First-principles data

W2Mo3Se10, Te substituting for Se (site 2 of 5) in a sheet, 1 in every 20 substituted by DFT-LDA (remark: doubtful) => valence band maximum below the vacuum level 5.5 eV
pyrite-type GeN2 (001) (Pa-3, #205), 4.7 Å thick film by revTPSS => valence band maximum below the vacuum level 5.1 eV
CdAs2 (001) (P2_1/c, #14), 12.3 Å thick film by hybrid DFT (HSE06) => valence band maximum below the vacuum level 5.3 eV
Zn4SSe3 (11-20) (P3m1, #156), 3.9 Å thick film by PBEsol+D3(BJ) => valence band maximum below the vacuum level 6.3 eV
YAlCO (11-20) (R-3m, #166), 8.6 Å thick film by hybrid DFT (HSE06) => valence band maximum below the vacuum level 3.6 eV
GeSi5 (P2/c), (010) surface, 10.9 Å film, hydrogen-capped by DFT (r2SCAN) (remark: doubtful: the cell's symmetry or starting geometry may have kept it from a lower structure) => valence band maximum below the vacuum level 5.1 eV
CsPdTe (010) (C2/m, #12), 9.1 Å thick film by vdW-DF3-opt1 => valence band maximum below the vacuum level 4.3 eV
Ba2YO3F (100) (P4/nmm, #129), 4.3 Å thick film by r2SCAN+D3(BJ) => valence band maximum below the vacuum level 4.0 eV